Calculated properties

amorphous Al2O3 with 7.2 OH per nm², Mo(CO)6 adsorbed on a full inhibitor layer of butylphosphonic acid (bound by BuPO3H2 + OH* → PC4H10O3* + H2O; 5.4 per nm²), 1.11 nm² cell, gas at 10 Pa / transition-state theory on rev-vdW-DF2//r²SCAN+rVV10 (remark: not checked against measurements; one patch of a glass that a learned potential made; the reference layer relaxed to a lower form; the slab has a lower form; with estimated vibrations) / log10(equilibrium coverage) of the molecularly adsorbed species at 250 °C, as a fraction of sites and with reactions neglected: -9.5